Task: estimate the r2SCAN+rVV10 result for orthorhombic Pca2₁ ZrO2 (coherent (nucleation-free) switching through Pbcm, oxygen shifting across the cation planes, (011) film, -3% biaxial strain) (remark: not checked against measurements).
Answer: energy barrier to polarisation reversal, ΔE_b 113.0 meV per formula unit, ferroelectric polarization P_s along c, half of the total reversal 2P_s 64.1 μC/cm² and projection of the spontaneous electric polarisation onto the film normal 46.7 μC/cm²

Task: estimate the binary-encounter-Bethe (BEB) theory on Hartree-Fock orbitals with an ωB97M-V threshold result for gaseous SeMe(OSiMe3) (name: methyl(trimethylsiloxo)selenium) (remark: not checked against measurements).
Answer: total EI cross section (70 eV) 19.8 Å², total EI cross section (100 eV) 19.2 Å², total EI cross section (200 eV) 15.0 Å², total EI cross section (500 eV) 8.73 Å² and total EI cross section (1000 eV) 5.26 Å²

Task: estimate the DFT-HSE06 result for a complex of C replacing O and Cl replacing O (C_O–Cl_O) in α-Al2O3 (charge 0, spin 1/2, about C1 symmetry, nucleus: O with 4 Al at 1.86 to 1.96 Å, 2.69 Å from the atom with the most spin).
Answer: principal component of A(¹⁷O) with the smallest absolute value -26.5 MHz, ¹⁷O principal hyperfine coupling constant (middle by magnitude) -26.5 MHz, ¹⁷O principal hyperfine coupling constant (largest in magnitude) -43.5 MHz and core spin-polarisation contribution to A_iso(¹⁷O) 4.02 MHz

Task: estimate the r2SCAN+rVV10 result for a substrate-free HfO2 film 5 cation layers thick, cut parallel to the (101) plane of the tetragonal P42/nmc crystal (orientation given for a 3.6 × 3.6 × 5.2 Å bulk cell, each surface carrying 5 adsorbed H2O per 45 Å²) (remark: not checked against measurements; it may have no barrier to the lower form; some molecules are loosely bound and turn easily; sensitive to the arrangement of H; only metastable; the k-mesh can miss a band edge).
Answer: electron affinity from the bulk CBM, averaged over both surfaces 0.45 eV

Task: estimate the DFT-r2SCAN result for an O atom (bonded to 2 In and 1 Ga; 3.44 Å from the defect) at an O vacancy holding two H (charge +2; as one H on metal and a hydroxyl; the missing O was bonded to 3 Ga; nearest metals Ga at 1.8 Å, Ga at 2.1 Å, Ga at 2.1 Å, Ga at 3.1 Å and Ga at 3.6 Å) in amorphous indium gallium oxide with an atomic In:Ga ratio of 1:5 (remark: not checked against measurements; a learned potential made the glass; without the cell's charged background, about 0.2 eV higher per unit of positive charge; with the core hole its sign may differ).
Answer: ΔE_B(O 1s, initial state) with respect to the pristine-film O average 0.12 eV and initial-state O 1s core-level binding energy shift relative to the same atom in the defect-free structure 0.39 eV

Q: What does r2SCAN molecular dynamics give for the recoil ejection of F from the surface of bare MgO(100) modified by 2:1 F-for-O replacement (2.8/nm²) (T = 0 K, cell area A = 1.41 nm², E_recoil = 17.41 eV, outward and ⊥ surface, F bound to 4 substrate Mg atoms, height −2.01 Å relative to the topmost atom, single trajectory)?
A: The height gained by the fluorine atom after 4.09 fs is 0.54 Å, the height gained by the fluorine atom after 8.42 fs is 1.07 Å, the height gained by the fluorine atom after 12.45 fs is 1.51 Å, the height gained by the fluorine atom after 17.79 fs is 2.02 Å, the height gained by the fluorine atom after 24.25 fs is 2.57 Å and the height gained by the fluorine atom after 29.97 fs is 3.01 Å.

Q: What does DFT-HSE06 give for Au on Si's site next to interstitial F in diamond cubic Si [Fd-3m] (in its lowest form at each charge)?
A: The min eig(P_ij), elastic dipole tensor, q = +1, E_F − E_VBM = 0 (positive for expansion) is 1.2 eV, the P_2 (principal elastic dipole components ordered P_1 ≤ P_2 ≤ P_3, positive = expansive), q = +1, E_F = E_VBM is 8.0 eV and the maximum eigenvalue of the elastic dipole tensor P_ij for q = +1 and E_F = E_VBM (positive = expansive) is 18.8 eV.

Task: estimate the DFT (LDA) result for tetragonal (P42/nmc) ZrO2 with Sc on 12.5% of the cation sites and compensating vacancies on 3.12% of the O sites (clamped to the polar phase's (001) plane at 0% biaxial strain, in its own lowest orientation, one quasi-random Zr28Sc4O62 cell) (remark: not checked against measurements).
Answer: mean optical dielectric constant 5.46